Calculated properties

bilayer of GaSe-type GaInS2 (S-Ga-In-S from the bottom) on GaSe in AbbA BccB stacking, bottom-up stacking notation, uppercase anions, strained into a commensurate 1×1 cell
functional: r2SCAN+rVV10
remark: not checked against measurements
interlayer spacing between the facing atomic planes: 3.212 Å
electrostatic potential step (vacuum above minus below): -407.6 mV
interlayer shear mode of rigid layers: 14.4 cm-1
interlayer breathing mode of rigid layers: 25.8 cm-1
electron transfer from the lower layer to the upper: 1.10 ×10¹² cm⁻²